beta-silicon nitride, Sb on the N site, defect charge +2, at the N position coordinated by 3 silicon atoms at 1.73 Å by DFT (r2SCAN) -> Bader charge of one N atom 2.3 Å from the defect center -2.15 e, average partial charge from Bader analysis of 3 silicon atoms 2.4 Å away from the defect center 2.91 e, Bader charge of one N atom 2.8 Å from the defect center -2.25 e, average partial charge from Bader analysis of 6 nitrogen atoms 3.0 Å away from the defect center -2.31 e, average partial charge from Bader analysis of 3 nitrogen atoms 3.1 Å away from the defect center -2.30 e, average partial charge from Bader analysis of 3 silicon atoms 3.2 Å away from the defect center 3.06 e
Ru(0001)-p(2×2)-O (θ = 1/4, hcp sites), N atom (in C6H18N3Si; bonded to 2 C and Si; one of 3 alike) of reacted SiH(NMe2)3 (split into C6H18N3Si (on O) and H (on Ru)), at a coverage of 0.99/nm² by r2SCAN on r2SCAN+rVV10 geometries (remark: other products may be lower) -> Bader charge on N in the ground state -1.57 e
α-cristobalite SiO2(101) with 4.9 single silanols per nm², N atom (in C4H15HfN2O3Si; bonded to 2 C, Si and Hf) of the adsorbed product of the step Hf-O-H* + SiH(NMe2)3 → Hf-O-SiH(NMe2)2* + HNMe2 (earlier: HfCl4 binds at O-H and loses Cl as HCl, then H2O replaces the grafted group's Cl with OH, releasing HCl (three times)), coverage 0.61 per nm² by r2SCAN on r2SCAN+rVV10 geometries (remark: the product may have lower forms) -> Bader charge on N in the ground state -1.52 e, final-state partial charge on N from Bader analysis, including the charge of the core hole -1.33 e, Bader electron gain ΔN of the adsorbate in response to core ionization (overestimates the transferred charge) 0.12
silicon (100) surface in the 2×1 reconstruction with one chlorine atom bonded to each dimer atom, N atom (in C2H6N; bonded to 2 C, and to Si of the surface; N-C 1.46 Å, N-surface Si 1.71 Å) of reacted Sn(NMe2)4 (split into C4H12Cl2N2Sn (with Cl2 from the slab, with no bond to the surface) and 2 × C2H6N (on Si)), at a coverage of 0.85/nm² by r2SCAN on r2SCAN+rVV10 geometries (remark: other products may be lower) -> Bader charge on N in the ground state -1.59 e, final-state partial charge on N from Bader analysis, including the charge of the core hole -1.36 e, Bader electron gain ΔN of the adsorbate in response to core ionization (overestimates the transferred charge) 0.26
wurtzite gallium nitride (#186), Mo on the Ga site, in the q = +3 charge state by DFT (r2SCAN) -> average partial charge from Bader analysis of 4 nitrogen atoms 1.9 Å away from the defect center -1.45 e, Bader charge of one N atom 3.2 Å from the defect center -1.61 e, average partial charge from Bader analysis of 12 gallium atoms 3.3 Å away from the defect center 1.62 e
hydroxylated monoclinic ZrO2(-111) surface (4.5 bridging OH/nm²), N atom (in C9H24HfN3; bonded to 2 C and Hf) of the adsorbed product of the step O-H* + Hf(NEtMe)4 → O-Hf(NEtMe)3* + HNEtMe, at a coverage of 0.75/nm² by r2SCAN on r2SCAN+rVV10 geometries (remark: the product may have lower forms) -> Bader charge on N in the ground state -1.30 e, final-state partial charge on N from Bader analysis, including the charge of the core hole -1.21 e, Bader electron gain ΔN of the adsorbate in response to core ionization (overestimates the transferred charge) 0.20
bare tetragonal W2N(001), of the β-Mo2N type, surface N atom (bonded to 6 W; 2.3 Å below the surface's top heavy atom; one of 8 alike) by r2SCAN on r2SCAN+rVV10 geometries (remark: the surface is metastable, as it has a lower form) -> Bader charge on N in the ground state -1.63 e, final-state partial charge on N from Bader analysis, including the charge of the core hole -1.39 e
bare amorphous InGaZnO4, N atom (in C6H18N3Ti; bonded to 2 C and Ti) of reacted Ti(NMe2)4 (split into C6H18N3Ti (on O and Zn) and C2H6N (on Ga)), coverage 0.86 per nm² by r2SCAN on r2SCAN+rVV10 geometries (remark: one small patch, and a learned potential made the glass; other products may be lower) -> Bader charge on N in the ground state -1.24 e, final-state partial charge on N from Bader analysis, including the charge of the core hole -1.19 e, Bader electron gain ΔN of the adsorbate in response to core ionization (overestimates the transferred charge) 0.25
TiO2(001) (anatase, hydroxylated, terminal OH at 4.7 nm⁻²), N atom (in C6H19N2Si, which has no bond to the surface; bonded to 2 C and Si) of reacted SiMe2(NMe2)2 (turned into C6H19N2Si (with H from the slab, with no bond to the surface)), at a coverage of 0.78/nm² by r2SCAN on r2SCAN+rVV10 geometries (remark: the real surface's full reconstruction is left out; other products may be lower) -> Bader charge on N in the ground state -1.59 e, final-state partial charge on N from Bader analysis, including the charge of the core hole -1.34 e, Bader electron gain ΔN of the adsorbate in response to core ionization (overestimates the transferred charge) 0.06
bare α-Al2O3(0001), N atom (bonded to 2 C and Zr) of intact adsorbed Zr(NMe2)4, coverage 0.73 per nm² by r2SCAN on r2SCAN+rVV10 geometries -> Bader charge on N in the ground state -1.24 e, final-state partial charge on N from Bader analysis, including the charge of the core hole -1.19 e, Bader electron gain ΔN of the adsorbate in response to core ionization (overestimates the transferred charge) 0.19
bare Mo(110), N atom (in C5H15N2Si; bonded to 2 C and Si) of reacted SiMe2(NMe2)2 (split into C5H15N2Si (on Mo) and CH3 (on Mo)), coverage 0.89 per nm² by r2SCAN on r2SCAN+rVV10 geometries (remark: other products may be lower) -> Bader charge on N in the ground state -1.54 e
clean (100) surface of germanium with p(2×2) ordering of buckled dimers, N atom (in F2N; bonded to 2 F, and to Ge of the surface) of reacted NF3 (split into F2N (on Ge) and F (on Ge)), at a coverage of 0.78/nm² by r2SCAN on r2SCAN+rVV10 geometries (remark: other products may be lower) -> Bader charge on N in the ground state 0.15 e
wurtzite AlN (P63mc), Mg on Al's site next to O on N's site, charge 0 by DFT (r2SCAN) -> average partial charge from Bader analysis of 2 nitrogen atoms 3.6 Å away from the defect center -2.40 e, average partial charge from Bader analysis of 2 nitrogen atoms 3.9 Å away from the defect center -2.40 e, average partial charge from Bader analysis of 2 aluminum atoms 4.0 Å away from the defect center 2.40 e
bare TiN(100), N atom (bonded to 2 C and Si, and to Ti of the surface) of intact adsorbed SiMe3(NMe2), coverage 0.86 per nm² by r2SCAN on r2SCAN+rVV10 geometries -> Bader charge on N in the ground state -1.47 e
bare NiAl(110), N atom (bonded to 2 C and Sn) of intact adsorbed Sn(NMe2)4, coverage 1.08 per nm² by r2SCAN on r2SCAN+rVV10 geometries (remark: partly dissociated, with a bond stretched by over 18%; the hole is probably overscreened in this small cell; a charge-transfer final state, so the main line may lie higher) -> final-state partial charge on N from Bader analysis, including the charge of the core hole -1.18 e, Bader electron gain ΔN of the adsorbate in response to core ionization (overestimates the transferred charge) 0.68
clean Rh(111) surface, N atom (in C4H12N2Si; bonded to 2 C and Si, and to Rh of the surface) of reacted SiH2(NMe2)2 (split into C4H12N2Si (on Rh) and 2 × H (on Rh)), at a coverage of 1.01/nm² by r2SCAN on r2SCAN+rVV10 geometries (remark: other products may be lower) -> Bader charge on N in the ground state -1.41 e, final-state partial charge on N from Bader analysis, including the charge of the core hole -1.29 e, Bader electron gain ΔN of the adsorbate in response to core ionization (overestimates the transferred charge) 0.72
TiN(001)/a-HfO2/TiN(001) MIM structure with 5.2 added oxygen atoms per nm², N atom (bonded to 1 C at 1.37 Å, 2 Ti at 2.00 to 2.14 Å and 1 Hf at 2.44 Å; bonded to the added C; 1.2 Å outside the electrode's outer plane) at C on O's site (in the electrode's outer plane) in a stack by DFT (r2SCAN) (remark: one small model of the interface; the stack has a lower, rebuilt form; includes a wider rearrangement of the stack; atoms move off their sites) -> Bader charge on N in the ground state -1.31 e
uncovered (111) face of CoSi2 with a terminal silicon–cobalt–silicon trilayer, N atom (bonded to H and 2 C, and to Si of the surface) of intact adsorbed HNEt2, at a coverage of 0.91/nm² by r2SCAN on r2SCAN+rVV10 geometries -> Bader charge on N in the ground state -1.32 e, final-state partial charge on N from Bader analysis, including the charge of the core hole -1.28 e, Bader electron gain ΔN of the adsorbate in response to core ionization (overestimates the transferred charge) 0.32
gaseous 1,2,4-triazole, N atom (bonded to C and N), free molecule by r2SCAN on r2SCAN+rVV10 geometries -> Bader charge on N in the ground state -0.71 e, final-state partial charge on N from Bader analysis, including the charge of the core hole -0.69 e
aminated (001) surface of monoclinic HfO2 with 3.8 bridging NH2 and 3.8 bridging OH groups per nm², surface N atom (bonded to H and 2 Hf, and to Hf of the adsorbate; 0.1 Å below the adsorbate-free surface's top heavy atom) beside the adsorbed product of the step N-H* + HfCl4 → N-HfCl3* + HCl, at a coverage of 0.95/nm² by r2SCAN on r2SCAN+rVV10 geometries (remark: the surface is metastable, as it has a lower form; the product may have lower forms) -> Bader charge on N in the ground state -1.55 e, final-state partial charge on N from Bader analysis, including the charge of the core hole -1.33 e
Si2N2O (Cmc21), Al on Si's site, charge -1 by DFT (r2SCAN) -> Bader charge of one N atom 3.5 Å from the defect center -2.31 e
Ir(111)-(2×2) with 0.25 ML of O in fcc sites, N atom (in C10H28N5Ta; bonded to 2 C and Ta; N-C 1.45 to 1.46 Å, N-Ta 2.01 Å; one of 3 alike) of reacted Ta(NMe2)5 (split into C10H28N5Ta (on Ir and O) and 2 × H (on Ir)), at a coverage of 0.98/nm² by r2SCAN on r2SCAN+rVV10 geometries (remark: other products may be lower) -> Bader charge on N in the ground state -1.23 e, final-state partial charge on N from Bader analysis, including the charge of the core hole -1.18 e, Bader electron gain ΔN of the adsorbate in response to core ionization (overestimates the transferred charge) 0.57